H4POBr in P1
functional: HSE06+D3
volume: 14 Å³ per atom